Simulation summary

| compound | case | functional | remark | initial-state O 1s core-level binding energy shift relative to the O average in the defect-free film [eV] | initial-state O 1s core-level binding energy shift relative to the same atom in the defect-free structure [eV] |
|---|---|---|---|---|---|
| amorphous Ga-Zn-O with Ga:Zn = 1:5 | O atom (bonded to 2 Ga and 2 Zn; 2.94 Å from the defect) at interstitial H (charge +1; as a hydroxyl; nearest metals Zn at 2.5 Å, Zn at 2.5 Å, Ga at 2.7 Å, Zn at 2.9 Å and Zn at 3.3 Å) | r²SCAN | not checked against measurements; a learned potential made the glass; without the cell's charged background, about 0.2 eV higher per unit of positive charge; with the core hole its sign may differ | 0.84 | -0.07 |
| In-Ga-Zn oxide (amorphous, 2:3:1 metal atomic ratio) | O atom (bonded to 1 In and 2 Ga; 2.42 Å from the defect) at interstitial H (charge +1; as a hydroxyl; nearest metals Ga at 2.4 Å, Ga at 2.5 Å, Ga at 2.6 Å, In at 2.8 Å and Zn at 2.8 Å) | r²SCAN | not checked against measurements; a learned potential made the glass; without the cell's charged background, about 0.2 eV higher per unit of positive charge; with the core hole its sign may differ | 0.02 | 0.03 |
| amorphous In-Ga-Zn oxide (In:Ga:Zn = 3:1:1) | O atom (bonded to 4 In; to 3 In without the defect; 3.74 Å from the defect) at an O vacancy with one H 3.4 Å away (charge -1; as H on metal; the missing O was bonded to 2 In, 1 Ga and 1 Zn; the metals nearest to the vacant site are In at 1.9 Å, In at 1.9 Å, In at 2.5 Å, Zn at 2.5 Å and Ga at 3.3 Å) | r²SCAN | not checked against measurements; a learned potential made the glass; metals trap two of the electrons, and in HSE06 such forms are almost never as stable as charge +1; without the cell's charged background, about 0.2 eV higher per unit of positive charge; with the core hole its sign may differ | 0.18 | 0.48 |
| amorphous In-Ga-Zn oxide (In:Ga:Zn = 1:4:1) | O atom (bonded to 3 Ga; 3.46 Å from the defect) at an O vacancy (charge +2; the missing O was bonded to 2 Ga and 1 Zn; nearest metals Ga at 1.6 Å, Ga at 2.4 Å, Zn at 2.7 Å, Ga at 3.0 Å and Ga at 3.5 Å) | r²SCAN | not checked against measurements; a learned potential made the glass; includes a lasting rearrangement of the glass; without the cell's charged background, about 0.2 eV higher per unit of positive charge; with the core hole its sign may differ | 0.63 | 0.17 |